- AlN (space group F-43m), mode I cleavage on (110), interlayer spacing 1.54 Å at the cut, mixed Al/N termination on both faces: DFT (r2SCAN) cohesive stress at a rigid separation of 0.15 Å 26.7 GPa, cohesive stress at a rigid separation of 0.3 Å 40.3 GPa, cohesive stress at a rigid separation of 0.45 Å 45.4 GPa, cohesive stress at a rigid separation of 0.52 Å 45.8 GPa, cohesive stress at a rigid separation of 0.6 Å 45.4 GPa, cohesive stress at a rigid separation of 0.8 Å 41.1 GPa
- Os (space group P63/mmc), mode I cleavage on (0001), split where the atomic layer spacing is 2.16 Å: DFT (r2SCAN) cohesive stress at a rigid separation of 1.4 Å 22.9 GPa, cohesive stress at a rigid separation of 1.9 Å 11.0 GPa, cohesive stress at a rigid separation of 2.6 Å 3.45 GPa, cohesive stress at a rigid separation of 3.6 Å 0.73 GPa
- CMo (space group P-6m2), mode I cleavage on (10-10), WC prototype, cleavage through the 1.68 Å interlayer gap, complementary C and Mo terminations: DFT (r2SCAN) cohesive stress at a rigid separation of 0.15 Å 33.9 GPa, cohesive stress at a rigid separation of 0.3 Å 50.9 GPa, cohesive stress at a rigid separation of 0.45 Å 57.4 GPa, cohesive stress at a rigid separation of 0.53 Å 58.1 GPa, cohesive stress at a rigid separation of 0.6 Å 57.7 GPa, cohesive stress at a rigid separation of 0.8 Å 52.8 GPa
- MoSi2 (space group I4/mmm), (001) cleavage with H occupying interstitial sites on the fracture plane, C11b structure, H sheet of 2.44 nm⁻² or 1 per 4 primitive surface cells, uncharged cell, fracture plane between atomic layers spaced 1.33 Å, Si outermost on each face: DFT (r2SCAN) cohesive stress at a rigid separation of 0.25 Å 27.2 GPa, cohesive stress at a rigid separation of 0.45 Å 34.3 GPa, cohesive stress at a rigid separation of 0.57 Å 35.3 GPa, cohesive stress at a rigid separation of 0.65 Å 35.0 GPa, cohesive stress at a rigid separation of 0.9 Å 31.1 GPa, cohesive stress at a rigid separation of 1.4 Å 16.9 GPa